First-principles data

* Th2ReTc2Al intermetallic in No. 63: r2SCAN formation energy -0.27 eV/atom